Calculations on an O atom (bonded to 1 In, 1 Ga and 1 Zn; 2.85 Å from the defect) at an O vacancy holding one H (charge +1; as H on metal; the missing O was bonded to 1 In, 1 Ga and 1 Zn; nearest metals Ga at 1.6 Å, Zn at 2.1 Å, In at 2.5 Å, Zn at 3.0 Å and In at 3.6 Å) in InGaZnO$_{4}$ (amorphous, low density, 5.24 g/cm³) with HSE06 on r2SCAN geometries (remark: such values missed their lab check; a learned potential made the glass) yield a ¹⁷O quadrupole coupling constant (C_Q) of 5.64 MHz.
Calculations on an O atom (bonded to 1 In, 1 Ga and 2 Zn; to 1 Ga and 3 Zn without the defect; 3.85 Å from the defect) at an O vacancy (charge +2; the missing O was bonded to 1 In, 1 Ga and 2 Zn; nearest metals Zn at 1.7 Å, In at 2.3 Å, Ga at 2.5 Å, Zn at 3.1 Å and Zn at 3.3 Å) in In-Ga-Zn oxide (amorphous, 1:1:2 metal atomic ratio) with HSE06 on r2SCAN geometries (remark: such values missed their lab check; a learned potential made the glass; includes a lasting rearrangement of the glass) yield a ¹⁷O quadrupole coupling constant (C_Q) of -3.06 MHz.
Calculations on an O atom (bonded to 2 In and 1 Ga; to 3 In and 1 Ga without the defect; 2.74 Å from the defect) at an O vacancy holding two H (charge +2; as one H on metal and a hydroxyl; the missing O was bonded to 2 In and 2 Ga; nearest metals Ga at 2.0 Å, In at 2.2 Å, Ga at 2.2 Å, In at 2.7 Å and Ga at 3.4 Å) in amorphous InGaO_x (In/Ga = 3/1) with LAK on r2SCAN geometries (remark: such values missed their lab check; a learned potential made the glass) yield a ¹⁷O quadrupole coupling constant (C_Q) of -4.42 MHz.
With r2SCAN, we obtain for an O atom (bonded to 3 Ga at 1.87 to 1.95 Å) in non-crystalline Ga$_{2}$O$_{3}$ (pristine structure from quench run 4) (remark: such values missed their lab check; a learned potential made the glass) a ¹⁷O quadrupole coupling constant (C_Q) of 5.91 MHz and a η (EFG) of 0.65.
With r2SCAN, we obtain for an O atom (bonded to 1 Ga and 3 Zn; 3.83 Å from the defect) at interstitial H (charge +1; as a hydroxyl; nearest metals Ga at 2.5 Å, Zn at 2.5 Å, Zn at 2.5 Å, Zn at 2.6 Å and Zn at 2.9 Å) in In-Ga-Zn oxide (amorphous, 1:1:4 metal atomic ratio) (remark: such values missed their lab check; a learned potential made the glass) a ¹⁷O quadrupole coupling constant (C_Q) of 2.36 MHz and a η (EFG) of 0.13.
With HSE06 on r2SCAN geometries, we obtain for an O atom (bonded to 3 Ga; 2.75 Å from the defect) at interstitial H (charge -1; as H on metal; nearest metals Ga at 1.6 Å, Ga at 2.6 Å, Ga at 3.1 Å, Ga at 3.2 Å and Ga at 3.3 Å) in amorphous InGaO_x (In/Ga = 1/5) (remark: such values missed their lab check; a learned potential made the glass; usually not the lowest form at this charge) a ¹⁷O quadrupole coupling constant (C_Q) of 6.23 MHz.
With LAK on r2SCAN geometries, we obtain for an O atom (bonded to 1 In, 1 Ga and 1 Zn at 1.86 to 2.13 Å) in In-Ga-Zn oxide (amorphous, 3:2:1 metal atomic ratio) (pristine structure from quench run 1) (remark: such values missed their lab check; a learned potential made the glass) a ¹⁷O quadrupole coupling constant (C_Q) of 4.78 MHz.
Calculations on an O atom (bonded to 3 In at 2.07 to 2.18 Å) in amorphous In-Ga-Zn oxide (In:Ga:Zn = 2:1:1) (defect-free, quenched sample 1) with r2SCAN with semicore states (remark: such values missed their lab check; a learned potential made the glass) yield a ¹⁷O quadrupole coupling constant (C_Q) of 4.55 MHz.
Calculations on an O atom (of a hydroxyl; neighbours Zn at 2.12 Å (which has 4 O), In at 2.22 Å (6 O), In at 2.23 Å (5 O); H at 0.975 Å; 0.97 Å from the defect) at interstitial H (charge +1; as a hydroxyl; nearest metals In at 2.5 Å, Zn at 2.6 Å, In at 2.8 Å, In at 2.8 Å and Zn at 2.8 Å) in In-Ga-Zn oxide (amorphous, 3:1:1 metal atomic ratio) with r2SCAN (remark: such values missed their lab check; a learned potential made the glass; includes a lasting rearrangement of the glass) yield a ¹⁷O quadrupole coupling constant (C_Q) of -5.98 MHz and a η (EFG) of 0.22.
Calculations on an O atom (neighbours Ga at 1.84 Å (which has 4 O), Zn at 1.90 Å (3 O), Zn at 2.13 Å (4 O), In at 2.37 Å (6 O); 3.01 Å from the defect) at an O vacancy (charge +2; the missing O was bonded to 1 In, 1 Ga and 1 Zn; nearest metals Zn at 2.4 Å, In at 2.9 Å, Ga at 3.2 Å, Ga at 3.3 Å and Ga at 3.4 Å) in In-Ga-Zn oxide (amorphous, 1:3:2 metal atomic ratio) with HSE06 on r2SCAN geometries (remark: such values missed their lab check; a learned potential made the glass) yield a ¹⁷O quadrupole coupling constant (C_Q) of -4.01 MHz and a η (EFG) of 0.67.
With LAK on r2SCAN geometries, we obtain for an O atom (bonded to 4 In at 2.12 to 2.27 Å) in amorphous In-Ga oxide (In:Ga = 2:1) (defect-free, quenched sample 2) (remark: such values missed their lab check; a learned potential made the glass) a ¹⁷O quadrupole coupling constant (C_Q) of 2.40 MHz.